{"compound": "CH3CCH* → CH3CC* + H* on the Si-terminated Mo5Si3(110) surface", "method": "harmonic transition-state theory on RPBE//rev-vdW-DF2", "log10 of the forward rate constant in s⁻¹ at 200 °C": -1.6, "log10 of the forward rate constant in s⁻¹ at 300 °C": 1.1, "log10 of the forward rate constant in s⁻¹ at 400 °C": 3.0, "300 °C reverse rate constant per site at unit coverages, log10(k/s⁻¹)": 2.6, "log₁₀ of the surface reaction probability per collision from the gas phase at 300 °C": -1.6}
{"compound": "elementary step CH3C(C)CCCH3* → 2CH3CC* on the Ru(10-11) surface", "method": "harmonic transition-state theory on rev-vdW-DF2", "remark": "this method missed its lab check on barriers", "log10 of the forward rate constant in s⁻¹ at 200 °C": 5.2, "log10 of the forward rate constant in s⁻¹ at 300 °C": 6.7, "log10 of the forward rate constant in s⁻¹ at 400 °C": 7.7, "300 °C reverse rate constant per site at unit coverages, log10(k/s⁻¹)": 2.2}